According to PBE+D3(BJ), a neutral Br vacancy in VBrCl (space group Cm) (36-atom cell, from the pure elements) has a formation energy of 3.73 eV.
According to PBE, Lu substituting for Sc in C15 ScIr2 (space group Fd-3m) (1 in 8) has a substitution energy of -0.26 eV.